Calculated properties

Q: What does PBE give for cubic BaCl2 (uniaxially strained by +1.5% along [001])?
A: The density is 3.429 g/cm^3, the mean nearest-neighbour distance is 3.200 angstrom, the minimum first-shell coordination distance d_min of Cl is 3.200 angstrom, the longest Cl bond length in the first coordination shell is 3.200 angstrom and the average Poisson strain is -0.387 %.
Experimentally, unstrained BaCl2 (Pnma) has a density of 3.9 g/cm³ (given as relative density).

Q: What does PBE give for CoRu5NbTa (Pmm2, no. 25)?
A: The density is 12.14 g/cm^3, the mean nearest-neighbour distance is 2.700 angstrom, the a is 3.859 angstrom, the cell length b is 3.863 angstrom, the lattice constant c is 7.689 angstrom and the average Co-site bond length (12 nearest neighbors) is 2.706 angstrom.